Calculated properties

PBEsol predicts that the (010) surface of Ag$_5$In$_2$Sn$_2$ (space group P-1) (20.3 Å thin film) has a vacuum work function of 4.1 eV.

HSE06 gives the (10-10) surface of Br$_2$ClCs$_3$ (space group P-3m1) (13.0 Å thin film) a CBM depth below vacuum of 1.5 eV.

optB86b-vdW gives a neutral Br vacancy in Cs2BrClF2 (space group I4mm) (30-atom cell) a total spin moment m$_s$ of the cell of 1 μB and a largest on-site spin moment of 0.490 μB.

PBEsol predicts that the (11-20) surface of NiAs-type cobalt monoantimonide (7.6 Å thin film) has a surface energy γ of 1.6 J/m^2.

PBEsol predicts that pyrite palladium pernitride has a V/N of 9 Å^3/atom.

r2SCAN predicts that the (100) surface of AlY$_2$Zn$_2$ (space group P4/mbm) (13.8 Å thin film) has an average distance from each atom to its closest neighbor of 2.739 Å, a vertical distance between the film's topmost and bottommost nuclei of 12.58 Å and a minimum nearest-neighbour distance of 2.516 Å.

rMS-RPBEl predicts that plutonium oxyfluoride (PuOF) (space group P4/nmm) has a net magnetization of 1.7 μB/atom.

r2SCAN predicts that Fe4Co3 (space group R-3m) has a N(E) within ~0.2 eV of E$_F$ of 0.390 states/eV per atom, a spin polarization around the Fermi energy of -31.87 % and a largest on-site spin moment of 3.016 μB.